First-principles data

gas-phase conversion of RhH(CO)₄ to Rh(SiH₃)(CO)₄ via silylation by SiH₄ with release of H₂ by PW6B95-D3(BJ)//ωB97X-D3(BJ) (remark: not checked against measurements) -> activation enthalpy at 298 K relative to the separated reactants on the singlet surface 207.1 kJ mol⁻¹
gaseous SnH2(CF3)⁺, singlet, cation of: dihydrido(trifluoromethyl)tin by ωB97X-D3(BJ) -> distance from the tin centre to a ligand hydrogen atom 1.682 Å, Sn-C internuclear distance 2.203 Å, minimum C-Sn-H angle 118 deg, largest C–Sn–H bond angle 120 deg, θ_H-Sn-H 122 deg
a 2-atom Pt cluster on bare β-Mo2N(001), unreacted with the surface by PBEsol (remark: the same calculation in r2SCAN+rVV10 missed its lab check; rests on an intact structure that is metastable against reacting with the surface; the flat form may be barely stable, or a saddle) -> energy of the heaped or upright form less the flat-lying form 1.16 eV
slab model of the orthorhombic Pca21 ZrO₂ (011) surface (free-standing, 8 cation layers), bulk P ∥ c, 1×2 cell, 1 × [F⁻(ads) on the +P face, substitutional F_O on the −P face] per 76 Å² cell by r2SCAN on r2SCAN+rVV10 geometries (remark: not checked against measurements) -> energy of the parent bulk crystal relative to the bulk monoclinic (P21/c) phase 50.0 meV per cation
monoclinic hafnium oxide, boron-for-hafnium substitution, q = -1 by r2SCAN (remark: such values missed their lab check) -> initial-state O 1s BE shift vs. pristine bulk (one atom at 1.6 Å from the defect center, lower-valued of 2 distinct environments there) 0.53 eV, O 1s BE(defective) − BE(pristine), initial state only, 2-atom mean for the higher-valued of 2 kinds of site at 1.6 Å from the defect centre 0.61 eV, initial-state O 1s BE shift vs. pristine bulk (one atom, 2.7 Å from defect center) -0.89 eV, initial-state O 1s BE shift vs. pristine bulk (one atom at 2.8 Å from the defect center, lower-valued of 2 distinct environments there) -0.99 eV, O 1s BE(defective) − BE(pristine), initial state only, 2-atom mean for the higher-valued of 2 kinds of site at 2.8 Å from the defect centre -0.84 eV, initial-state O 1s BE shift vs. pristine bulk (one atom, 3.2 Å from defect center) -0.07 eV
unsupported ultrathin film of rutile-phase TiO₂ (P42/mnm) consisting of 6 cation planes parallel to (100), 2×2 cell, with 3 × (O replaced by 2 F) on each face per 54 Å² cell by r2SCAN+rVV10 (remark: not checked against measurements) -> bond length averaged over surface fluorine atoms attached to 1 cation 1.75 Å, mean QTAIM charge of surface fluorine bonded to 1 cation -0.58 e, ⟨M–F⟩ bond length of 2-coordinated surface F atoms 1.98 Å, average Bader charge on surface F atoms bonded to 2 cations -0.71 e, ⟨M–O⟩ bond length of 2-coordinated surface O atoms 1.80 Å, average Bader charge on surface O atoms bonded to 2 cations -1.00 e
cluster of 6 In atoms on Mo(110), adsorbed without reacting with the surface by r2SCAN+rVV10 (remark: this method missed its lab check; a larger cell may hold a lower, longer shape) -> energy of the heaped or upright form less the flat-lying form 1.08 eV
β-phase Si₃N₄(0001) covered by 6.0 OH and 6.0 NH per nm², reaction N-H* + Ru(dmpd)2 → N-Ru(dmpd)* + Hdmpd (Ru(dmpd)2 = bis(2,4-dimethylpentadienyl)ruthenium), 1.50 nm² supercell, gas pressure 10 Pa by transition-state theory on HSE06-D3(BJ)//r2SCAN+rVV10 (remark: r2SCAN+rVV10 missed its lab check on sticking probabilities; a higher saddle may lie on the way; the slab has a lower form; with estimated vibrations) -> log10 of the surface reaction rate constant relative to the adsorbed state, k in s⁻¹, T = 250 °C -8.6
a 3-layer stack of GaS in AbbA BccB CaaC stacking, sites lettered from the bottom, anions in capitals by LDA (remark: not checked against measurements) -> difference in mean electrostatic potential at the atomic sites (layer 2 minus layer 1, counted from the bottom) -18.3 mV, difference in mean electrostatic potential at the atomic sites (layer 3 minus layer 2, counted from the bottom) -28.7 mV
amorphous SiO2 with 4.1 OH per nm², reaction O-H* + Si2H6 → O-SiH2(SiH3)* + H2 (first ligand exchange), 1.45 nm² cell by HSE06-D3(BJ)//r2SCAN+rVV10 with a ωB97M-V cluster correction (remark: r2SCAN+rVV10 missed its lab check on barriers; one patch of a glass that a learned potential made) -> E_act (adsorbed reactants → TS) 1.84 eV, ETS relative to the separated reactants 1.21 eV, transition-state energy relative to the adsorbed products 2.34 eV, overall energy barrier including desorption (largest rise from any state to a subsequent one) 1.84 eV
bare Ru(0001), C atom (bonded to 2 H, N and C; one of 3 alike) of intact adsorbed NEt3, coverage 0.99 per nm² by r2SCAN ΔSCF on r2SCAN+rVV10 geometries (remark: not checked against measurements) -> core-level C 1s binding-energy shift (relative to C bonded to 2 H, N and C in gaseous NEt3, after adding the adsorbate-free surface's work function) -0.24 eV, initial-state part of the C 1s shift (relative to C bonded to 2 H, N and C in gaseous NEt3, after adding the adsorbate-free surface's work function) 2.13 eV, final-state (screening) part of the C 1s shift (relative to C bonded to 2 H, N and C in gaseous NEt3, after adding the adsorbate-free surface's work function) -2.37 eV
a single Cu adatom on Ta(110) with Co in a quarter of its top layer by RPBE (remark: the same calculation in r2SCAN+rVV10 missed its lab check on metal adatoms; the slab's magnetism may be an artefact; the added element's arrangement is assumed) -> ΔE_ads from the free atom (negative = exothermic) -3.145 eV